Simulation summary

formula  space group  system  method  remark  result
adsorbed CH3C on the (110) surface of tungsten  -  supercell area of 1.14 nm²  rev-vdW-DF2  -  work function (10.5 per nm²) 3.85 eV; mean Bader charge per adsorbate (10.5 per nm²) -0.86 e
F adsorbed on clean Al(100), coverage 18.9 nm⁻²  -  1.27 nm² supercell  r2SCAN+rVV10  a rebuilt layer, which a real surface needn't reach; this method missed its lab check on level shifts  work function 4.75 eV; change in work function from the unmodified surface 0.33 eV
clean Ru(0001) surface  -  inhibitor layer of dichlorodimethylsilane (bound by SiMe2Cl2 → SiC2H5Cl2* + ½ H2), surface cell area 1.57 nm², 0.6 molecules nm⁻²  r2SCAN+rVV10  -  work function 4.28 eV
single Al atom on freestanding graphene with a divacancy reconstructed into three pentagons and three heptagons  -  as-landed position, N_sheet = 70 with PBC  r2SCAN+rVV10  -  work function (on the atom's side) 4.69 eV
C adlayer on the Si-terminated NiSi2(111) surface  -  supercell area of 1.15 nm²  rev-vdW-DF2  the surface itself rearranges  work function (8.7 per nm²) 4.78 eV; mean Bader charge per adsorbate (8.7 per nm²) -2.22 e; work function (9.5 per nm²) 4.40 eV; mean Bader charge per adsorbate (9.5 per nm²) -2.28 e; work function (10.4 per nm²) 4.54 eV; mean Bader charge per adsorbate (10.4 per nm²) -2.19 e
an adlayer of atomic F on Si/Ti-terminated Ti5Si3(0001)  -  1.44 nm² cell  rev-vdW-DF2  the surface itself rearranges; at best metastable in rev-vdW-DF2; the program warned about an electronic state; may be far too high, as forms that rebuild the surface were set aside  work function (18.1 per nm²) 6.18 eV; mean Bader charge per adsorbate (18.1 per nm²) -0.78 e
Rh  Fm-3m  free-standing 0.67 nm thick (110) film, 5 atomic layers, with 9.8 Cl atoms/nm² adsorbed in an ordered layer on the top face  RPBE on rescaled r2SCAN geometries  this method missed its lab check on elements' work functions  work function (mean of the top and bottom faces) 4.93 eV
lone Mo atom on a substrate-free pristine 1H-NbS2 single layer  -  as-landed position, N_sheet = 48 with PBC  rev-vdW-DF2  -  work function (on the atom's side) 5.57 eV
TaP  I41md  suspended (112)-oriented film, 0.43 nm in thickness,, asymmetric slab of 4 atomic layers, Ta-terminated top surface  r²SCAN  this method missed its lab check on elements' work functions; counted from a Fermi level inside its gap  work function (mean of the top and bottom faces) 4.51 eV
PtAl  P213  suspended (111)-oriented film, 0.56 nm in thickness,, asymmetric slab of 8 atomic layers, Pt-terminated top surface cut 0.87 Å above the next Al layer  RPBE on rescaled r2SCAN geometries  this method missed its lab check on elements' work functions  work function (mean of the top and bottom faces) 4.59 eV
MoP  P-6m2  suspended (0001)-oriented film, 0.8 nm in thickness,, ordered array of 5.5 chlorine adatoms per nm² on the upper face of 5 atomic layers ending in molybdenum on both sides  r²SCAN  this method missed its lab check on elements' work functions  work function (mean of the top and bottom faces) 4.27 eV
one rhenium atom on a free-standing, defect-free graphene sheet  -  as-landed position, N_sheet = 72 with PBC  r2SCAN+rVV10  -  work function (on the atom's side) 4.18 eV
layer of O adatoms on the (111) surface of Cu  -  supercell area of 0.9 nm²  rev-vdW-DF2  the surface itself rearranges; at best metastable in rev-vdW-DF2; lies above a mixture of thinner and denser layers in rev-vdW-DF2; may be far too high, as forms that rebuild the surface were set aside  work function (11.1 per nm²) 6.61 eV; mean Bader charge per adsorbate (11.1 per nm²) -0.89 e
pseudomorphic aluminum on iridium (100)  -  coverage of 1 monolayer  r2SCAN+rVV10  -  work function 4.94 eV; shortest distance from the first layer to substrate Ir 2.59 Å; Bader charge per atom of the first layer 1.48 e; magnitude of the top layer's Hirshfeld spin moment per atom 0.00 μB
bare NiAl(110)  -  0.92 nm² cell  rev-vdW-DF2//r2SCAN+rVV10  -  work function 4.89 eV
pseudomorphic rhenium on copper (111)  -  3-ML overlayer  r2SCAN+rVV10  -  work function 5.27 eV; shortest distance from the first layer to substrate Cu 2.69 Å; Bader charge per atom of the first layer 0.00 e; magnitude of the top layer's Hirshfeld spin moment per atom 0.00 μB; top layer's d-band centre relative to the Fermi level -1.13 eV